When the C–C interstitial–interstitial complex in Cu [Fm$\bar{3}$m] (two C atoms 1.34 Å apart in a 108-site supercell, one surrounded by 4 Cu atoms and one by 6, 3 host neighbors in common) is calculated with r²SCAN, the relaxation volume difference ΔΩ$_{rel}$ (pair minus sum of isolated defects) is 3.3 Å^3, the maximum host-atom displacement is 0.42 Å, the lower of the 2 different partial charges on carbon from Bader analysis is -0.70 e, the higher of the 2 distinct C Bader charges is -0.55 e, the shortest C-Cu interatomic distance, lower of 2 distinct values is 1.81 Å and the distance from carbon to the closest copper atom (greater of 2 distinct values) is 1.98 Å. We ran r²SCAN on the N_i-O_i defect pair in Al [Fm$\bar{3}$m] (108-site cell, d(N–O) = 2.75 Å, 1 host neighbor in common, CN(N–Al) = 4, CN(O–Al) = 4) and found that its relaxation volume difference ΔΩ$_{rel}$ (pair minus sum of isolated defects) is -0.5 Å^3, its maximum host-atom displacement is 0.22 Å, its partial charge on nitrogen from Bader analysis is -2.46 e, its minimum N-Al distance is 1.84 Å, its partial charge on oxygen from Bader analysis is -1.85 e and its minimum O-Al distance is 1.85 Å.